C4 Ta3 Ti1 [#123] by r2SCAN => atomic volume 11 A^3/atom
alpha-quartz SiO2, +1.5% equibiaxial strain in (0001) by PBEsol (remark: doubtful) => mean κ_lat (T = 300 K) 3.803 W/m·K, lattice thermal conductivity κ_L along c at 300 K 4.980 W/m·K, orientation-averaged phonon thermal conductivity at 300 K for isotopically pure material 3.810 W/m·K [measured: unstrained SiO2 (low-quartz, P3121): thermal conductivity = 7.6 W/(m K) (298 K, average over crystal directions); unstrained SiO2 (α-quartz, P3121): thermal conductivity = 10.4 W/(m K) (single crystal, along c, 300 K)]
Cd2SSe [P-4m2] by rev-vdW-DF2 => directional harmonic mean hole mass ⟨1/m_h*⟩⁻¹ 0.188 m₀
B1 N1 [#42] by GFN1-xTB (tight binding) => calculated E_g 3.8 eV [measured: B1 N1 (phase not stated): band gap = 6.0 eV]